First-principles data

[r2SCAN on HSE06 geometries] tetragonal germanium dioxide, Zn_Ge defect, charge +1, spin 3/2, about C2h symmetry: total net spin on germanium atoms = -0.09 electrons, total net spin on oxygen atoms = 2.91 electrons, total net spin on zinc atoms = 0.18 electrons